mBEEF gives Ge substituting for Ga in chalcopyrite CuGaS2 (I-42d) (1 in 8) (remark: doubtful: it includes the strain energy of another functional's geometry) a substitutional energy of 2.1 eV.

DFT-PBEsol gives aluminum at the platinum position (Al_Pt) in L12 PtNi3 (1-in-8 replacement) a DOS within ~0.4 eV of EF of 1.469 states/eV per atom, a degree of spin polarisation around EF of -48.64 %, a net μ_spin per cell of 16.7 μ_B and a max. atomic spin moment ms of 0.648 μ_B.

PBEsol+D3(BJ) predicts that the BaSe2S (100) surface (P-421m) (7.1 Å thick layer) has a calculated bandgap of 1.2 eV.

r²SCAN+D3(BJ) gives a 2D sheet of ordered ZrSe0.75Te1.25 (Pm) (1-layer-thick film) a ΔHf of -1.2 eV per atom.

PBEsol+U+SOC gives CsRbMnI6 (F-43m) a net magnetic moment μ of 0.4 μB/atom.

DFT-PBEsol gives HfTa2Sn (P21/m) a cell parameter a of 4.334 Å, a unit cell dimension b of 3.644 Å, a c-axis lattice parameter of 10.26 Å, a crystal density of 13.86 g/cm³, a ⟨dNN⟩ of 2.847 Å and an average bond length from Ta to its 8 closest atoms of 2.874 Å.

MS0 gives La2Au4AgGa3 (C222) a DOS within ~0.4 eV of EF of 0.545 states/eV per atom.

r²SCAN+D3(BJ) predicts that a neutral silicon vacancy defect (Vac_Si) in CaSiF6 (Fm-3m) (32-site supercell) has a net μ_spin per cell of 4 μ_B and a max. atomic spin moment ms of 0.611 μ_B.

DFT-r2SCAN gives Al substituting for Fe (next to 4 Fe and 8 Pd) in Fe3Pd4Ni (C2/m) (1 in 12) a DOS within ~0.4 eV of EF of 0.645 states/eV per atom, a degree of spin polarisation around EF of -61.62 %, a net μ_spin per cell of 43.69 μ_B and a max. atomic spin moment ms of 3.491 μ_B.

MS-B86bl predicts that PtPdAuBi (F-43m) (remark: doubtful) has a DOS within ~0.4 eV of EF of 0.407 states/eV per atom.

DFT-HSE06 gives a (100)-cut slab of CoGe2 (~7 Å thick, outermost Co replaced by Ni) a calculated bandgap of 0.0 eV.

DFT-HSE06 gives the (110) surface of HfAuCuIn (F-43m) (4.6 Å film) a DOS within ~0.2 eV of EF of 0.494 states/eV per atom.

DFT-r2SCAN gives V2In (I4/mmm) a cell parameter a of 3.185 Å, a c-axis lattice parameter of 9.383 Å, a crystal density of 7.559 g/cm³, a ⟨dNN⟩ of 2.627 Å and an average bond length from V to its 4 closest atoms of 2.498 Å.

DFT-r2SCAN gives HfPd2Ag (P4/mmm) a ΔHf of -0.6 eV per atom.

r²SCAN+rVV10 predicts that a neutral Pt vacancy (site 2 of 5) in NbMnPt14 (P4/mmm) (32-atom cell) has a DOS within ~0.4 eV of EF of 0.982 states/eV per atom, a degree of spin polarisation around EF of 6.19 % and a max. atomic spin moment ms of 4.143 μ_B.

WC gives a (100)-cut slab of Sc3SiN (≈9-Å-thick layer with the outermost Sc substituted by In, indices in the ordered crystal's lattice basis) a work function of 3.9 eV.

DFT-r2SCAN predicts that CdAl4SbAs2PSe (Pm) has a ΔHf of -0.6 eV per atom.

LAK predicts that Cs2CaI4 (I4/mmm) (remark: doubtful: it includes the strain energy of another functional's geometry) has a ΔHf of -1.9 eV per atom.

DFT-PBEsol gives neutral yttrium on the zirconium site (Y_Zr) in Y3Zr3TaN8 (R-3m) (30-site supercell) a DOS within ~0.4 eV of EF of 0.134 states/eV per atom.

r²SCAN+SOC predicts that the Zr4CuSe4S4 (001) surface (F-43m) (10.4 Å thick layer) has a DOS within ~0.2 eV of EF of 0.303 states/eV per atom.

SevenNet-l3i5 (machine-learned potential) predicts that Ta4GaGeC2 (P-6m2) has an atomic volume of 14 Å3/atom.

DFT-r2SCAN predicts that the CaMnSb2 (100) surface (P4/nmm) (8.6 Å thick layer) (remark: not the ground state; doubtful) has a work function of 3.8 eV.

DFT-PBEsol predicts that the Mg3Y2Sc (110) surface (P4/mmm) (10.4 Å thick layer) has a work function of 3.7 eV.

r²SCAN+SOC predicts that Ge substituting for Si (site 1 of 2) in Nb2IrPdSi2 (Pmc21) (1 in 8) (remark: doubtful: it includes the strain energy of another functional's geometry) has a substitutional energy of 0.8 eV.